baddeleyite-type HfO2, point defect Au_{i}, total magnetic moment 0 μB for q = +3 and 1 μB for q = +2 by HSE06 (remark: one charge is never the lowest (negative U); such values missed their lab check) → Franck–Condon energy EFC in final charge state +3, from the ground-state geometry of initial charge state +2 1.30 eV, mean number of phonons emitted (Huang–Rhys factor) on relaxing in charge state +3 from the charge +2 geometry 25, effective phonon frequency ħΩ for charge state +3 in the +3/+2 configuration coordinate diagram 46 meV, Franck–Condon energy EFC in final charge state +2, from the ground-state geometry of initial charge state +3 1.42 eV, mean number of phonons emitted (Huang–Rhys factor) on relaxing in charge state +2 from the charge +3 geometry 30, effective phonon frequency ħΩ for charge state +2 in the +3/+2 configuration coordinate diagram 42 meV